Calculated properties

non-crystalline SiO2 with 4.1 surface OH groups per square nanometer, reaction O-H* + MoCp2H2 → O-MoH2(C5H5)* + CpH (MoCp2H2 = bis(cyclopentadienyl)dihydridomolybdenum), 1.45 nm² cell, gas at 10 Pa by transition-state theory on rev-vdW-DF2//r2SCAN+rVV10 (remark: this method missed its lab check on sticking probabilities; one patch of a glass that a learned potential made; the adsorbed and transition states count from slightly different forms of the surface; the reference surface relaxed to a lower form; the slab has a lower form; with estimated vibrations) -> lg(k/s⁻¹) for the reaction starting from the adsorbed state, 250 °C 2.9
amorphous InGaZnO4 (cooled at 270 K/ps), In atom (bonded to 5 O and 1 H; to 6 O without the defect; 1.98 Å from the defect) at an O vacancy holding two H (charge 0; as two H on metals; the missing O was bonded to 2 In and 2 Ga; nearest metals Ga at 1.8 Å, In at 2.1 Å, Ga at 2.4 Å, In at 2.5 Å and In at 3.6 Å) by DFT-r2SCAN (remark: not checked against measurements; a learned potential made the glass; with the core hole its sign may differ) -> initial-state contribution to the In 1s binding energy shift from the average over In atoms in the defect-free film 0.08 eV, ΔE_B(In 1s, initial state) with respect to the same site in the defect-free cell 0.54 eV